At the DD-PBE0 on HSE06 geometries level, a complex of a Be dopant on a Ga site and a F dopant on an O site in β-gallium(III) oxide (charge +1, spin 1/2, on the Ga site with 4 O at a mean 1.84 Å and the O site with 3 Ga at a mean 1.91 Å, about C1 symmetry, nucleus: Be with 3 O at 1.59 to 1.74 Å and 1 F at 1.71 Å, part of the defect, 1.74 Å from the atom with the most spin) shows an A_iso(⁹Be) of 2.64 MHz, a ⁹Be anisotropic hyperfine parameter b (A∥ = a + 2b) of -1.22 MHz, a ⁹Be nuclear quadrupolar coupling constant C_Q of -0.95 MHz and a site spin magnetisation (Voronoi-cell integration) of -0.006 electrons.
According to RPBE at r2SCAN's lattice, a complex of a Ge dopant on a Zr site and a N dopant on an O site in m-zirconium dioxide (charge +1, at a 3-fold site of O, C1 symmetry, local vibrational mode: the only one, mainly a stretch of O-N) (remark: its lab check passed, but had no case like this) has a harmonic wavenumber ν̃ of 842 cm⁻¹.
According to HISS + one-dimensional multiphonon theory with HSE06 coupling, a complex of a S dopant on a N site and a Ga vacancy in GaN (gallium nitride) (total magnetic moment 2 μB for q = 0 and 1 μB for q = -1) (remark: from an extrapolated curve; other routes probably dominate; such values missed their lab check badly, and real capture can be far faster) has a direct nonradiative multiphonon hole capture cross section at T = 300 K, initial charge state -1 of 3.2e-20 cm².
At the dielectric-dependent range-separated hybrid r2SCAN level, CO on S's site in free-standing monolayer 1T-HfS2 (remark: the same atoms are lower as another defect; such values missed their lab check) shows a (+2/0) CTL above the VBM of 1.47 eV, a (+2/0) CTL below the CBM of 1.59 eV and an ε(+2/0) vs. vacuum of -6.03 eV.
At the HSE level, a Ru interstitial defect in magnesium aluminate spinel (remark: a lower state may be missing; this method missed its lab check on levels) shows a zero-phonon line for electron capture in charge state +3 of 4.64 eV, a reorganization energy for electron capture by the q = +3 defect of 0.99 eV, an average vibrational quantum for electron capture by a centre of charge +3 of 89 meV, a classical energy barrier to non-radiative electron capture by the defect in charge state +3 of 3.38 eV, a PL peak position for radiative electron capture by the +3 charge state of 3.65 eV and a PL FWHM (300 K, electron capture, initial charge +3) of 0.72 eV.
According to HSE, a complex of a C dopant on a N site and a Si dopant on an Al site in AlN (aluminum nitride) (charge +1, spin 1/2, about Cs symmetry, nucleus: Si with 3 N at 1.78 Å and 1 C at 1.82 Å, part of the defect, 1.82 Å from the atom with the most spin) (remark: the isotropic part lacks core polarization) has an A_iso(²⁹Si) of 28.6 MHz and an A_dip(²⁹Si) (A∥ = A_iso + 2A_dip) of -0.32 MHz.
At the harmonic transition-state theory on rev-vdW-DF2 level, the reaction Mo(PhMe)* → Mo* + PhMe* on Mo(110) (remark: this method missed its lab check on barriers; an adsorbate's ring lies on the surface, and has nearly left its metal) shows a log10(k_f/s⁻¹) at 200 °C of 8.7, a log10(k_f/s⁻¹) at 300 °C of 9.5 and a log10(k_f/s⁻¹) at 400 °C of 10.0.
At the rev-vdW-DF2 level, Rh in place of one Ta atom 4.6 Å below the Ta(110) surface shows a Rh z-coordinate relative to the top atoms of the clean slab (positive towards vacuum) of -4.61 Å, an off-site displacement of Rh of 0.04 Å, a shortest d(Rh–Ta) of 2.82 Å, a Bader charge of the rhodium atom of -1.30 e and a maximum atomic displacement d_max in the host of 0.07 Å.
According to r2SCAN+rVV10, the reaction Sc* + 3 F* + H(Me2amd)(g) → Sc vacancy + ScF2(Me2amd)(g) + HF(g) (Me2amd = N,N'-dimethylacetamidinate) at a top Sc atom (originally bonded to 6 F) on ScF3(100) surface at a six-coordinate site (1.62 nm² surface cell) (remark: this method missed its lab check on which materials etch; includes a rearrangement of the surface; the vacancy's form may be peculiar to r2SCAN+rVV10) has an overall reaction energy, normalized per atom removed of 4.47 eV.
According to r2SCAN+rVV10, a zero-bias MIM junction of FE ZrO2(111) (Pca2_1) with Ru(0001) on both sides (6 cation planes thick, hcp Ru strained to fit the film, abrupt single-domain model, polarization counted from cubic fluorite, polarized from bottom to top, with one O vacancy just above cation plane 1 from the bottom (by its place in the cubic fluorite), on a site that is threefold in the bulk, one per 46 Å², neutral cell, planes counted from the interface that the polarization points away from) (remark: not checked against measurements; the vacancy moved to another sort of site, and these values are for that one) has a Fermi-level density of states of cation layer 1 of 0.11 per eV per cation, a Fermi-level density of states of cation layer 2 of 0.0059 per eV per cation, a Fermi-level density of states of cation layer 3 of 0.00031 per eV per cation, a Fermi-level density of states of cation layer 4 of 0.00035 per eV per cation, a Fermi-level density of states of cation layer 5 of 0.0059 per eV per cation and a Fermi-level density of states of cation layer 6 of 0.12 per eV per cation.
According to LAK with a full core hole on r2SCAN geometries, an O atom (neighbours Zn at 1.90 Å (which has 5 O), Zn at 1.99 Å (5 O), In at 2.12 Å (6 O), In at 2.27 Å (5 O)) in amorphous In-Zn oxide (In:Zn = 1:2) (defect-free, quenched sample 7, 1 eV broadening, energy scale calibrated to ZnO's measured peak) (remark: such values missed their lab check; a learned potential made the glass) has an O K-edge onset energy (σ = 0.25 Mb) of 532.13 eV, a spectral centroid E_c of the oxygen K-edge absorption in the range 528 to 548 eV of 538.69 eV, a photon energy of the 1st of 4 absorption maxima at the oxygen K edge of 535.2 eV, an E_peak (O K-edge XAS, 2nd of 4 peaks) of 536.6 eV, an O K-edge absorption peak energy (3rd of 4 peaks) of 542.8 eV and a photon energy of the 4th of 4 absorption maxima at the oxygen K edge of 547.3 eV.
At the r²SCAN level, an O atom (bonded to 3 In and 1 Zn; 3.41 Å from the defect) at two interstitial H from a split H2 (charge 0; as one H on metal and a hydroxyl; the metals nearest to either H are Zn at 1.6 Å, Zn at 1.9 Å, Ga at 2.3 Å, Zn at 2.5 Å and In at 2.7 Å) in amorphous indium gallium zinc oxide with an atomic ratio of In:Ga:Zn = 3:1:2 (remark: such values missed their lab check; a learned potential made the glass; includes a lasting rearrangement of the glass) shows an electric quadrupole coupling constant C_Q of the O-17 nucleus of 2.38 MHz and a quadrupolar asymmetry of 0.32.
At the r2SCAN+rVV10 level, a C atom (in C11H10Co2O5; bonded to O and 2 Co) of the adsorbed product of the step CCTBA → CO* + C11H10Co2O5* (CCTBA dissociates at its Co-C bond) on bare TiN(100) (coverage 0.86 per nm²) (remark: the product may have lower forms) shows a C–O bond length of 1.21 Å, a smallest bonded C–Co distance of 1.83 Å, a maximum C–Co bond length of 1.89 Å and a height along the surface normal, measured from the adsorbate-free slab's topmost heavy atom of 2.6 Å.
At the r2SCAN + T-matrix level, a Cu interstitial defect in BN (boron nitride) [F-43m] (charge state -1) (remark: not checked against measurements; the defect's scattering is probably a little low; a charged defect's resonance can depend on the cell's size) shows a lowest-lying phonon scattering resonance frequency, phase-shift derived, sharp or broad of 5.5 THz.
At the transition-state theory with Eckart tunneling on ωB97M-V//ωB97X-D3(BJ) level, the gas-phase proton-transfer reaction TaBr5 + CH3CH2OH → Ta(CH3CH2O)Br4 + HBr (remark: this method missed its lab check on rates; overstated, as the saddle lies below the reactants) shows a base-10 logarithm of the limiting high-pressure rate constant k_∞ in cm³ molecule⁻¹ s⁻¹ at 100 °C of -12.9, a base-10 logarithm of the limiting high-pressure rate constant k_∞ in cm³ molecule⁻¹ s⁻¹ at 200 °C of -13.3, a base-10 logarithm of the limiting high-pressure rate constant k_∞ in cm³ molecule⁻¹ s⁻¹ at 300 °C of -13.5 and a base-10 logarithm of the limiting high-pressure rate constant k_∞ in cm³ molecule⁻¹ s⁻¹ at 400 °C of -13.7.
According to LAK with a full core hole on r2SCAN geometries, an O atom (neighbours Ga at 1.88 Å (which has 4 O), Ga at 1.95 Å (5 O), Ga at 1.95 Å (4 O); 3.85 Å from the defect) at an O vacancy (charge 0; the missing O was bonded to 2 Ga and 1 Zn; nearest metals Ga at 1.5 Å, Ga at 1.6 Å, Zn at 2.7 Å, Ga at 3.0 Å and Ga at 3.5 Å) in amorphous In-Ga-Zn oxide (In:Ga:Zn = 1:4:1) (remark: such values missed their lab check; a learned potential made the glass) has a shift in the O K-edge absorption threshold with respect to the same atom without the defect of 0.60 eV and an E_centroid(with defect) − E_centroid(without defect) for the same atom's O K-edge absorption of -0.10 eV.
According to rev-vdW-DF2//r2SCAN+rVV10, GaMe3 adsorbed on hydroxylated tetragonal SrTiO3(001), SrO-ended, with 3.3 OH that bridge two Sr and 3.3 lattice OH per nm² (molecular adsorption, coverage 0.83 nm⁻²) (remark: not checked against measurements; the real surface's reconstruction is left out; the surface is metastable, as it has a lower form; a bond of the surface opens) has an adsorption energy E_ads (negative = exothermic) of -1.46 eV.
According to RPBE//rev-vdW-DF2, SiH4(ads) → SiH3(ads) + H(ads) over EtCp-precovered (1.9 per nm²) Ni/Si-terminated NiSi(111) (surface cell area 1.54 nm²) (remark: the saddle has no imaginary mode on a rigid slab; the clean surface's cell may differ in width; the clean surface's value is doubtful; it binds differently on the clean surface) has a difference in gas-referenced transition-state energy between the covered and clean surfaces (covered − clean) of 0.12 eV.
At the PBEsol on HSE06 geometries level, Y on Hf's site next to interstitial H in HfSiO4 [I41/amd] (charge -1, spin 1/2, about C1 symmetry) (remark: this charge is never the stable one) shows a total hydrogen spin population of 0.54 electrons, a total hafnium spin population of 0.03 electrons, a total oxygen spin population of 0.42 electrons, a total silicon spin population of 0.01 electrons and a total yttrium spin population of 0.00 electrons.
At the RPBE on r2SCAN geometries level, Si diffusion via vacancies in MoP (molybdenum phosphide) [P-6m2] (substitutional on the P site, paired with V_P) (remark: not checked against measurements; activation energies built on it missed their lab check) shows a migration barrier within the (001) plane of 1.83 eV, an upper limit on the migration energy for diffusion in all three dimensions of 4.07 eV and an energy of the highest solute–vacancy exchange transition state above the lowest-energy solute–vacancy pair of 1.49 eV.
According to r2SCAN molecular dynamics, the W recoil in WS2 (tungsten disulfide) (2H stacking, 6 S nearest neighbours, 0 K, 150-atom cell with r2SCAN+rVV10 lattice parameters, initial velocity roughly 3° from [10-10], at 65° to a bond, line of flight passing 1.4 Å from the W atom 2.8 Å ahead, individual trajectory for a 35.7 eV recoil) has a displacement of the primary knock-on atom from its lattice site at 1055.81 fs of 2.40 Å.
According to BEEF-vdW on rescaled rev-vdW-DF2 geometries, Ge substituting for one Si atom at a depth of 0.4 Å in Sc-terminated ScSi(010) (axis convention c < a < b) (remark: the same calculation in rev-vdW-DF2 missed its lab check on pure metals; run without spin, though it may be magnetic) has a ΔE_sub (Ge from Ge(s), Si to Si(s)) of -0.06 eV.
According to optB88-vdW//rev-vdW-DF2, the reaction 13/2 [AlH(CH3)2]2(g) + [NiCl2]2(g) → Ni2Al3(s) + 6 Al(CH3)3(g) + 4 Al(CH3)2Cl(g) + 13/2 H2(g) (remark: this method missed its lab check, putting depositions too far uphill) has an electronic energy change of the reaction, ΔE of -4.81 eV, a reaction free energy at 200 °C with each gas at 1 bar of -11.08 eV, a reaction free energy at 300 °C with each gas at 1 bar of -12.28 eV and a reaction free energy at 400 °C with each gas at 1 bar of -13.48 eV.
At the ωB97X-D3(BJ) level, the gas-phase ligand exchange MoOCl4 + Al(N(CH3)2)3 → MoO(N(CH3)2)Cl3 + Al(N(CH3)2)2Cl shows a Δ_rS(298 K, 1 bar) of 30.4 J/(mol K) and a zero-point energy difference (products minus reactants) of 1.4 kJ mol⁻¹.
According to GGA-PBEsol, a CuInP2S6-type monolayer of CuGaP2S6 (relaxed from a polar start, dipole pointing up) (remark: the same calculation in r2SCAN+rVV10 missed its lab check; another form is lower than the polar one) has a z_cation − z_mid of 1.329 Å.
According to GGA-PBEsol, S segregated to the coincidence interface between Ru(0001) and Ta-terminated TaN(0001) in the WC structure (interfacial solute density of one atom per 1.01 nm², 16:13 surface cells in coincidence at 13.9°, TaN side strained by 2.2% and 2.2%) (remark: the same calculation in r2SCAN missed its lab check; an idealized interface, with no sites tried inside the TaN; the conductor would break within itself first) has an effect of solute on work of separation, per solute atom, Rice-Wang (positive = cohesion-enhancing, negative = embrittling), Ru-side fracture surface carrying the solute of -2.76 eV.
According to r2SCAN-D4/SMD//B3LYP-D4, aqueous-phase Si–P bond scission in SiF3–PH2 by H2O (phosphorus-doped silicon cluster model) (model with 3 extra explicit waters, reacting associatively in pure water) (remark: this method missed its lab check; no saddle was found, so a constrained structure stands in for it) has a ΔG‡(TS1) vs. separated reactants (Si–O formation, 25 °C) of 24.3 kJ mol⁻¹ and a G_rel (TS4, Si-O formation, 25 °C, zero at separated reactants) of 6.6 kJ mol⁻¹.
According to binary-encounter-Bethe (BEB) theory on G0W0 levels//ωB97X-D3(BJ), gaseous TiF2(OH)2 (name: difluorodihydroxotitanium) (remark: not checked against measurements) has a total electron-impact ionization cross section at 200 eV of 8.62 Å², a total electron-impact ionization cross section at 500 eV of 5.58 Å² and a total electron-impact ionization cross section at 1000 eV of 3.52 Å².
According to r2SCAN ΔSCF, a Zn atom (neighbours O at 1.94, 1.98 and 1.98 Å; H at 1.62 Å; nearest metal Zn at 2.78 Å; 1.62 Å from the defect) at an O vacancy holding one H (charge -1; as H on metal; the missing O was bonded to 1 Ga and 3 Zn; nearest metals Zn at 1.7 Å, Ga at 1.8 Å, Zn at 2.1 Å, Zn at 2.1 Å and Ga at 3.4 Å) in amorphous indium gallium zinc oxide with an atomic ratio of In:Ga:Zn = 1:3:6 (remark: not checked against measurements; a learned potential made the glass; it may ionize in a larger cell; metals trap two of the electrons, and in HSE06 such forms are almost never as stable as charge +1; without the cell's charged background, about 0.2 eV higher per unit of positive charge) has a Zn 2p XPS binding energy shift vs. the mean over Zn atoms in the defect-free film of -0.22 eV.
At the ωB97M-V//ωB97X-D3(BJ) level, the vapor-phase conversion of TaF5 and GeH3 into TaF4 and GeH3F by an abstraction mechanism (remark: this method missed its lab check on activation energies; the saddle lies below the separated products; strong spin-orbit coupling is left out) shows an enthalpy barrier at 298 K with respect to the free reactants on the doublet potential energy surface of 36.1 kJ mol⁻¹.
According to r²SCAN, a B interstitial defect in alpha-beryllium oxide (charge state +3) has a shortest B–O interatomic distance of 1.46 Å, a bond-stretching force constant k between B and its nearest O neighbor of 12.3 eV/Å², a B–O distance to the 2nd nearest O atom of 1.48 Å, a radial B–O force constant k_r (2nd closest neighbouring O atom) of 9.9 eV/Å², a B–O distance (3rd nearest O atom) of 1.53 Å and a k_stretch(B–O) for the 3rd nearest O of 5.9 eV/Å².
At the RPBE//rev-vdW-DF2 level, the reaction Ir(acac)(CO)2* + H* → Ir(CO)2* + Hacac* on Ir(211) precovered with 5.5 H per nm² (1.82 nm² cell, Hacac: acetylacetone (enol), acac: acetylacetonate) (remark: an adsorbed state may be short-lived; the barrier may be too low, as DFT didn't follow the whole path; DFT didn't follow the whole path) shows a transition-state energy relative to the separately adsorbed reactants of 0.76 eV.